Calculated properties

Sc₆CuTe₂ in #189, neutral missing Sc atom (v_Sc) (11-fold site), 27-atom cell by HSE06 hybrid DFT → DOS within ~0.4 eV of EF 0.763 states/eV per atom
willemite-type Zn₂GeO₄ by r2SCAN meta-GGA → heat of formation -1.74 eV per atom
ordered NbSnS₃.₅Se₀.₅ in #156, Ga atom occupying a Nb lattice site (Ga_Nb) (next to 3 S and 3 Se), 1 in 6 by DFT-LDA → DOS within ~0.4 eV of EF 0.282 states/eV per atom
Au₈Al in #12, (100) facet, 13.2 Å film by HSE06 hybrid DFT → DOS within ~0.2 eV of EF 0.257 states/eV per atom
TiW₂AgAl₅ in #42, (010) facet, 6.7 Å film by WC → WF 4.26 eV
BaNb₄O₆ in #123, B atom occupying an O lattice site (B_O) (6-fold site), 1 in 24 by PBEsol+DMFT → largest paramagnetic-state d-shell local moment at long times 0.151 μ_B, maximum instantaneous local moment of a d shell 1.557 μ_B
CrRh2, (010) film, about 14 Å thick ({10-10} on the underlying hexagonal axes) by DFT-LDA → DOS within ~0.2 eV of EF 1.338 states/eV per atom
Ca₂Pd₃Sb in #194 by DFT-LDA → DOS within ~0.4 eV of EF 0.499 states/eV per atom